{"compound": "ordered Ta₀.₃₇₅Nb₀.₆₂₅Co", "space_group": "#8", "method": "HSE06", "calculated VBM–CBM gap [eV]": 0.00}
{"compound": "Ti₂Sr₂Sb₂OF₂", "space_group": "#139", "system": "point defect S_Sb, sublattice concentration 1/8", "method": "SevenNet-l3i5 (machine-learned potential)", "substitution energy E_sub [eV]": -1.24}
{"compound": "Sn3TeSe3", "space_group": "P21/m", "system": "neutral Se-on-Te antisite, 28-atom cell", "method": "BEEF-vdW", "N(E) within ~0.4 eV of EF [states/eV per atom]": 0.366}
{"compound": "YB₂C₂", "space_group": "#140", "system": "(101) surface plane, 6.4 Å thick layer", "method": "TASK", "vacuum work function [eV]": 2.37}
{"compound": "ordered Zr₂Ga₀.₅Al₀.₅", "space_group": "#124", "system": "neutral point defect V_Al, 24-site supercell", "method": "r2SCAN", "N(E) within ~0.4 eV of EF [states/eV per atom]": 0.991}
{"compound": "Sn₄RhLa₂", "space_group": "#38", "system": "(110) surface plane, 8.1 Å thick layer", "method": "HSE12s", "calculated VBM–CBM gap [eV]": 0.00}
{"compound": "ordered CdS₀.₄Se₀.₂Te₀.₄", "space_group": "#8", "system": "(010) surface plane, 6.5 Å thick layer", "method": "LDA", "calculated VBM–CBM gap [eV]": 1.46}
{"compound": "Zn₄Ag₈Ca", "space_group": "#12", "system": "neutral point defect Caᵢ, vs. pure elements, 26 atoms/cell", "method": "r2SCAN", "remark": "doubtful: the cell, or its vacuum, may be too small for this result", "defect formation energy [eV]": 2.02}
{"compound": "Y5Te", "system": "(110) film, about 13 Å thick", "method": "LDA", "N(E) within ~0.2 eV of EF [states/eV per atom]": 1.414}
{"compound": "Zr₂N₂O", "space_group": "#12", "system": "(010) surface plane, 4.3 Å thick layer", "method": "HSE06", "average distance from each atom to its closest neighbor [Å]": 2.001, "film thickness measured between the outermost atomic centers [Å]": 2.484, "minimum distance between any two atoms [Å]": 1.930}
{"compound": "zircon-type ZrSiO₄", "system": "point defect Ag_Zr, sublattice concentration 1/6", "experiment": "undoped ZrSiO4 (body-centred tetragonal, I41/amd): band gap 6.5 eV (approximate)", "method": "HSE06", "remark": "doubtful: the moment doesn't fit the electron count, so bands are partly filled on this k-mesh", "calculated largest gap near EF [eV]": 4.154, "calculated energy gap between occupied and unoccupied states [eV]": 0.000, "total magnetization of the cell [μB]": 1.5, "maximum local spin moment [μB]": 0.216}
{"compound": "WSi₄C₅", "space_group": "#160", "method": "optPBE-vdW", "remark": "doubtful: the cell's symmetry or starting geometry may have kept it from a lower structure", "N(E) within ~0.4 eV of EF [states/eV per atom]": 0.255}
{"compound": "Al₄Co₃Fe", "space_group": "#123", "method": "PBEsol", "N(E) within ~0.4 eV of EF [states/eV per atom]": 0.598, "spin polarization near the Fermi level [%]": -20.18, "maximum local spin moment [μB]": 0.429}
{"compound": "Pb₆S₅Te", "space_group": "#10", "system": "(110) surface plane, 7.3 Å thick layer", "method": "HSE06", "electron affinity (EA) [eV]": 3.87}
{"compound": "AlLiKCsH₆", "space_group": "#216", "method": "AM05", "remark": "doubtful: the cell and its end members may not have kept one structure", "enthalpy of mixing ΔH_mix from the Fm3̄m end members K₂LiAlH₆ and Cs₂LiAlH₆ [meV/atom]": 13.69}
{"compound": "gamma-yttrium disilicate", "system": "point defect Ge_Si, sublattice concentration 1/8", "method": "PET-OMat-S (machine-learned potential)", "substitution energy E_sub [eV]": 3.59}